Computed values

r²SCAN+U predicts that Sr4MnO5 [C2] has a formation energy of -2.8 eV/atom.

DFT (PBE) gives Cs2NaTlAs2 [Ibam] a formation energy of -0.4 eV/atom.

DFT (r2SCAN) gives Zr2Mo3Co [R-3m] a formation energy of -0.1 eV/atom.

DFT (PBE) predicts that Sc4MnSi4 [C2/m] has a formation energy of -0.8 eV/atom.

r²SCAN+U predicts that Mg3NiMn2O6 [P-3m1] has a formation energy of -2.4 eV/atom.

DFT (r2SCAN) gives LiAgO2 [F222] a formation energy of -0.9 eV/atom.

DFT (r2SCAN) predicts that BaRh2Ge2 [I4/mmm] has a formation energy of -0.8 eV/atom.

DFT (r2SCAN) predicts that NaPa(AsO4)2 [C2/m] has a formation energy of -2.2 eV/atom.

r²SCAN+rVV10 gives Cs3Rb3SeS2 [P-62m] a formation energy of -1.3 eV/atom.

r²SCAN+rVV10 predicts that Cs2SrICl3 [Pnma] has a formation energy of -2.4 eV/atom.

hybrid DFT (HSE06) predicts that LiBePO4 [Pc] has a formation energy of -2.6 eV/atom.

r²SCAN+rVV10 predicts that Pb2XeI2F2 [I4/mmm] has a formation energy of -1.5 eV/atom.